Relaxed structures from a DFT study of the reaction NH3(g) + C2H5* → NH2* + C2H6(g) (exchange with a surface group; the molecule's H atom bonds to the surface group's C atom, and the rest of the molecule stays on the surface) at a surface Ga atom on otherwise H-covered GaN(0001)

They can include metastable forms and reference structures, such as a clean host or a free molecule. Learned potentials proposed many of the starting structures, and made any amorphous part.

A slab (B3C2F9Ga48H25N49), relaxed in r2SCAN+rVV10 with the first 45 atoms held:
136
Lattice="11.0051 0 0 -5.5026 9.5307 0 0 0 27.5" pbc="T T F"
F 3.091 1.156 6
F 8.459 2.099 6
F -0.544 3.099 6
F -2.412 4.332 6
F 2.956 5.276 6
F 4.958 6.276 6
F 3.091 7.509 6
F -2.546 8.453 6
F -0.544 9.453 6
B 3.668 0 6.457
B -1.834 3.177 6.457
B 3.668 6.354 6.457
H 9.171 0 6.987
H 0.917 1.588 6.987
H 6.42 1.588 6.987
H 3.668 3.177 6.987
H 0.917 4.765 6.987
H 6.42 4.765 6.987
H -1.834 6.354 6.987
H -4.585 7.942 6.987
H 0.917 7.942 6.987
N 3.668 0 7.997
N 9.171 0 7.997
N 0.917 1.588 7.997
N 6.42 1.588 7.997
N -1.834 3.177 7.997
N 3.668 3.177 7.997
N 0.917 4.765 7.997
N 6.42 4.765 7.997
N -1.834 6.354 7.997
N 3.668 6.354 7.997
N -4.585 7.942 7.997
N 0.917 7.942 7.997
Ga 1.834 0 8.635
Ga 7.337 0 8.635
Ga -0.917 1.588 8.635
Ga 4.586 1.588 8.635
Ga 1.834 3.177 8.635
Ga 7.337 3.177 8.635
Ga -0.917 4.765 8.635
Ga 4.585 4.765 8.635
Ga -3.668 6.354 8.635
Ga 1.834 6.354 8.635
Ga -0.917 7.942 8.635
Ga 4.585 7.942 8.635
N 1.829 0 10.58
N -0.915 1.585 10.581
N 4.586 1.593 10.581
N 1.835 3.178 10.567
N 7.332 3.18 10.581
N -0.913 4.771 10.581
N 4.587 4.76 10.576
N -3.669 6.354 10.568
N 1.83 6.353 10.577
N -0.915 7.939 10.58
N 4.589 7.944 10.576
N 1.834 9.529 10.565
Ga 3.668 -0.001 11.223
Ga 0.92 1.59 11.225
Ga 6.421 1.587 11.22
Ga -1.834 3.179 11.219
Ga 3.669 3.18 11.231
Ga 0.921 4.766 11.229
Ga 6.414 4.769 11.23
Ga -1.836 6.355 11.226
Ga 3.669 6.351 11.222
Ga 0.918 7.94 11.227
Ga 6.418 7.942 11.23
Ga 3.669 9.525 11.222
N 3.667 -0.001 13.188
N 0.921 1.594 13.164
N 6.426 1.584 13.155
N -1.833 3.182 13.186
N 3.664 3.179 13.168
N 0.927 4.763 13.166
N 6.41 4.777 13.167
N 3.67 6.348 13.172
N -1.84 6.356 13.166
N -4.584 7.939 13.167
N 0.92 7.943 13.163
N 3.664 9.52 13.156
Ga 1.808 0 13.809
Ga 4.601 1.61 13.797
Ga 10.096 1.558 13.784
Ga 7.305 3.185 13.786
Ga -0.896 4.794 13.798
Ga 4.58 4.756 13.841
Ga 1.833 6.356 13.821
Ga 7.334 6.356 13.847
Ga -0.903 7.923 13.808
Ga 4.589 7.941 13.819
Ga 1.836 9.527 13.834
Ga 1.838 3.177 13.853
N 4.62 1.597 15.747
N 10.082 1.565 15.743
N 7.315 3.192 15.748
N 1.838 9.527 15.747
N 1.812 0.012 15.777
N 1.835 3.173 15.771
N 4.58 4.74 15.788
N -0.902 4.79 15.768
N -3.667 6.359 15.763
N 1.823 6.358 15.755
N -0.91 7.926 15.774
N 4.595 7.947 15.752
Ga -1.835 3.181 16.019
Ga 3.673 0.01 16.08
Ga 3.667 6.353 16.286
Ga 0.902 1.618 16.498
Ga 6.454 1.572 16.482
Ga 3.66 3.148 16.528
Ga 0.939 4.761 16.483
Ga 6.42 4.788 16.487
Ga -1.861 6.358 16.517
Ga 6.419 7.929 16.492
Ga 0.934 7.955 16.487
Ga 3.651 9.516 16.474
H 0.769 1.613 18.045
H 6.527 1.631 18.032
H 0.958 4.811 18.048
H 0.956 7.945 18.049
H 3.666 9.48 18.038
H 6.408 4.797 18.052
H -1.83 6.36 18.069
H 6.388 7.93 18.054
N 3.664 6.394 18.33
H 2.781 0.817 18.447
H 4.573 0.844 18.539
C 3.656 2.832 18.496
H 2.842 5.919 18.7
H 4.5 5.946 18.701
H 3.649 7.363 18.651
C 3.652 1.342 18.86
H 2.767 3.307 18.924
H 4.534 3.305 18.945
H 3.591 1.178 19.94

A slab (B3C2F9Ga48H25N49), relaxed in r2SCAN+rVV10 with the first 45 atoms held:
136
Lattice="11.0051 0 0 -5.5026 9.5307 0 0 0 27.5" pbc="T T F"
F 3.091 1.156 6
F 8.459 2.099 6
F -0.544 3.099 6
F -2.412 4.332 6
F 2.956 5.276 6
F 4.958 6.276 6
F 3.091 7.509 6
F -2.546 8.453 6
F -0.544 9.453 6
B 3.668 0 6.457
B -1.834 3.177 6.457
B 3.668 6.354 6.457
H 9.171 0 6.987
H 0.917 1.588 6.987
H 6.42 1.588 6.987
H 3.668 3.177 6.987
H 0.917 4.765 6.987
H 6.42 4.765 6.987
H -1.834 6.354 6.987
H -4.585 7.942 6.987
H 0.917 7.942 6.987
N 3.668 0 7.997
N 9.171 0 7.997
N 0.917 1.588 7.997
N 6.42 1.588 7.997
N -1.834 3.177 7.997
N 3.668 3.177 7.997
N 0.917 4.765 7.997
N 6.42 4.765 7.997
N -1.834 6.354 7.997
N 3.668 6.354 7.997
N -4.585 7.942 7.997
N 0.917 7.942 7.997
Ga 1.834 0 8.635
Ga 7.337 0 8.635
Ga -0.917 1.588 8.635
Ga 4.586 1.588 8.635
Ga 1.834 3.177 8.635
Ga 7.337 3.177 8.635
Ga -0.917 4.765 8.635
Ga 4.585 4.765 8.635
Ga -3.668 6.354 8.635
Ga 1.834 6.354 8.635
Ga -0.917 7.942 8.635
Ga 4.585 7.942 8.635
N 1.83 0 10.581
N 7.337 -0.001 10.565
N -0.914 1.585 10.581
N 4.585 1.594 10.582
N 1.836 3.177 10.567
N 7.331 3.179 10.581
N -0.913 4.769 10.581
N 4.587 4.76 10.576
N 1.83 6.352 10.577
N 7.335 6.353 10.567
N -0.915 7.94 10.58
N 4.588 7.945 10.576
Ga 3.668 0.001 11.225
Ga 0.92 1.592 11.227
Ga 6.419 1.587 11.221
Ga -1.835 3.178 11.22
Ga 3.668 3.182 11.234
Ga 0.921 4.765 11.23
Ga 6.413 4.767 11.231
Ga -1.836 6.354 11.221
Ga 3.67 6.351 11.222
Ga 0.92 7.939 11.224
Ga 6.417 7.942 11.226
Ga 3.669 9.527 11.222
N 3.668 0.002 13.194
N 0.923 1.597 13.166
N 6.422 1.583 13.158
N -1.835 3.179 13.187
N 3.663 3.184 13.172
N 0.926 4.76 13.167
N 6.411 4.773 13.169
N 3.671 6.349 13.171
N -1.84 6.354 13.158
N 0.923 7.942 13.158
N 6.418 7.938 13.161
N 3.665 9.523 13.155
Ga 4.599 1.62 13.804
Ga 10.099 1.56 13.79
Ga 7.304 3.181 13.793
Ga -0.898 4.791 13.795
Ga 4.583 4.76 13.847
Ga -3.67 6.356 13.84
Ga 1.833 6.353 13.818
Ga -0.899 7.918 13.796
Ga 4.587 7.943 13.818
Ga -3.7 9.528 13.801
Ga 1.837 9.527 13.832
Ga 1.839 3.178 13.866
N 1.821 6.355 15.749
N 4.593 7.953 15.749
N 1.838 9.526 15.743
N 1.811 0.003 15.771
N 4.605 1.61 15.766
N 10.093 1.568 15.75
N 1.84 3.176 15.786
N 7.312 3.177 15.757
N -0.91 4.788 15.759
N 4.588 4.752 15.795
N -3.664 6.36 15.752
N -0.906 7.922 15.762
Ga 3.671 0.005 16.03
Ga 9.169 3.178 16.022
Ga 3.664 6.361 16.288
Ga 0.916 1.612 16.51
Ga 6.442 1.558 16.492
Ga 0.93 4.763 16.486
Ga 6.431 4.79 16.491
Ga -1.863 6.356 16.509
Ga 6.417 7.922 16.483
Ga 0.934 7.953 16.473
Ga 3.653 9.521 16.478
Ga 3.667 3.178 16.562
H 6.467 1.546 18.042
H 0.904 4.831 18.045
H 6.468 4.806 18.045
H 0.961 7.939 18.038
H 6.376 7.911 18.047
H 3.66 9.499 18.037
H 0.827 1.558 18.057
H -1.837 6.361 18.06
N 3.6 6.468 18.325
C 3.489 2.926 18.539
H 3.321 1.842 18.619
H 2.859 7.114 18.601
H 4.484 6.821 18.69
H 2.515 3.355 18.801
H 3.408 5.565 18.752
H 5.486 2.817 19.412
C 4.533 3.314 19.586
H 4.76 4.382 19.607
H 4.192 3.04 20.588

A slab (B3F9Ga48H19N49), relaxed in r2SCAN+rVV10 with the first 45 atoms held:
128
Lattice="11.0051 0 0 -5.5026 9.5307 0 0 0 27.5" pbc="T T F"
F 3.091 1.156 6
F 8.459 2.099 6
F -0.544 3.099 6
F -2.412 4.332 6
F 2.956 5.276 6
F 4.958 6.276 6
F 3.091 7.509 6
F -2.546 8.453 6
F -0.544 9.453 6
B 3.668 0 6.457
B -1.834 3.177 6.457
B 3.668 6.354 6.457
H 9.171 0 6.987
H 0.917 1.588 6.987
H 6.42 1.588 6.987
H 3.668 3.177 6.987
H 0.917 4.765 6.987
H 6.42 4.765 6.987
H -1.834 6.354 6.987
H -4.585 7.942 6.987
H 0.917 7.942 6.987
N 3.668 0 7.997
N 9.171 0 7.997
N 0.917 1.588 7.997
N 6.42 1.588 7.997
N -1.834 3.177 7.997
N 3.668 3.177 7.997
N 0.917 4.765 7.997
N 6.42 4.765 7.997
N -1.834 6.354 7.997
N 3.668 6.354 7.997
N -4.585 7.942 7.997
N 0.917 7.942 7.997
Ga 1.834 0 8.635
Ga 7.337 0 8.635
Ga -0.917 1.588 8.635
Ga 4.586 1.588 8.635
Ga 1.834 3.177 8.635
Ga 7.337 3.177 8.635
Ga -0.917 4.765 8.635
Ga 4.585 4.765 8.635
Ga -3.668 6.354 8.635
Ga 1.834 6.354 8.635
Ga -0.917 7.942 8.635
Ga 4.585 7.942 8.635
N 7.34 -0.001 10.574
N 4.587 1.589 10.58
N 10.09 1.576 10.584
N 1.83 3.177 10.565
N 7.336 3.165 10.576
N -0.918 4.769 10.581
N 4.589 4.761 10.576
N -3.666 6.366 10.561
N 1.823 6.356 10.572
N -0.912 7.946 10.584
N 4.587 7.951 10.573
N -3.671 9.528 10.588
Ga 3.668 0.003 11.237
Ga 0.917 1.587 11.228
Ga 6.416 1.582 11.234
Ga -1.831 3.17 11.22
Ga 3.665 3.173 11.216
Ga 0.919 4.769 11.225
Ga 6.435 4.767 11.196
Ga -1.834 6.361 11.22
Ga 3.663 6.364 11.206
Ga 0.92 7.942 11.238
Ga 6.408 7.943 11.24
Ga 3.669 9.522 11.248
N 6.461 4.775 13.114
N 3.658 6.363 13.144
N 3.668 0.012 13.217
N 0.921 1.592 13.168
N 6.407 1.579 13.18
N 3.655 3.179 13.15
N 9.177 3.163 13.184
N 0.92 4.768 13.16
N -1.835 6.369 13.153
N 0.927 7.944 13.176
N 6.396 7.937 13.181
N 3.665 9.509 13.194
Ga 4.619 4.778 13.705
Ga 10.104 1.548 13.812
Ga 4.586 1.635 13.833
Ga 1.825 3.185 13.834
Ga 7.313 3.177 13.783
Ga -0.911 4.792 13.779
Ga -3.663 6.362 13.832
Ga 1.835 6.351 13.837
Ga -0.894 7.925 13.815
Ga -3.706 9.523 13.815
Ga 4.568 7.915 13.886
Ga 1.833 9.528 13.872
N 4.694 4.763 15.579
N 7.33 3.158 15.743
N -0.941 4.789 15.729
N -3.653 6.371 15.743
N 7.325 0.008 15.788
N -0.892 1.548 15.782
N 1.818 3.198 15.766
N 1.814 6.334 15.773
N -0.902 7.945 15.778
N -3.706 9.524 15.776
N 4.555 1.668 15.863
N 4.548 7.875 15.852
Ga -1.824 3.159 16.023
Ga 3.653 0.014 16.065
Ga 3.641 3.362 16.362
Ga 6.456 4.784 16.416
Ga 3.653 6.197 16.357
Ga 0.94 1.606 16.523
Ga 6.44 1.582 16.539
Ga 0.866 4.769 16.486
Ga -1.863 6.366 16.508
Ga 0.943 7.945 16.521
Ga 6.407 7.902 16.529
Ga 3.643 9.494 16.545
N 3.53 4.772 17.881
H 0.729 4.732 18.035
H 6.386 4.748 17.976
H 9.164 0.031 18.095
H 0.989 1.617 18.075
H 6.427 1.649 18.09
H -1.827 6.34 18.056
H -4.543 7.921 18.08
H 0.932 7.916 18.074
H 4.39 4.772 18.426
H 2.749 4.776 18.532
